Calculated properties

1. polar orthorhombic hafnium(IV) oxide [Pca21], F substituting for O neighboring Y substituting for Hf, in its lowest form at each charge: r2SCAN (remark: not checked against measurements) relaxation volume in charge state -2 with the Fermi level at the valence band maximum 11.4 Å3, Ω_rel for q = -2 with E_F at the conduction-band minimum 7.8 Å3, biaxial strain coefficient of the formation energy ((001) plane, tensile strain positive) in charge state -2, Fermi energy at the valence-band maximum -113 meV/%, first derivative of the defect formation energy with respect to tensile strain, [100] uniaxial stress, q = -2, Fermi level pinned at the top of the valence band -1 meV/%
2. 4H-SiC [P63mc], B on Si's site next to a vacancy of Si, in its lowest form at each charge: HSE06 (remark: the spin is unsure; the pair may not be bound; not checked against measurements) relaxation volume in charge state -2 with the Fermi level at the valence band maximum -3.5 Å3, Ω_rel for q = -2 with E_F at the conduction-band minimum -4.2 Å3, biaxial strain coefficient of the formation energy ((001) plane, tensile strain positive) in charge state -2, Fermi energy at the valence-band maximum 141 meV/%, minimum ∂E_form/∂ε over orientations, uniaxial tension along [100] with lateral relaxation, charge state -2, Fermi level at E_v 27 meV/%, upper limit over orientations of the formation energy vs. tensile strain slope, uniaxial stress along [100], charge -2, Fermi energy at the valence band edge 83 meV/%
3. wurtzite GaN [P63mc], Cd on Ga's site next to Fe on Ga's site, in its lowest form at each charge: r2SCAN (remark: not checked against measurements) V_rel (q = 0) 7.9 Å3, dE_f/dε for biaxial strain in the (001) plane, tension positive, q = 0 -120 meV/%, rate of change of the formation energy with uniaxial-stress tensile strain along [100], q = 0, lowest value over orientations -59 meV/%, strain derivative of the defect formation energy for uniaxial stress along [100] (tensile strain positive), charge state 0, maximum over defect orientations -5 meV/%
4. α-aluminum(III) oxide, Y substituting for Al neighboring interstitial O, in its lowest form at each charge: r2SCAN (remark: not checked against measurements) relaxation volume in charge state +2 with the Fermi level at the valence band maximum 24.5 Å3, Ω_rel for q = +2 with E_F at the conduction-band minimum 40.4 Å3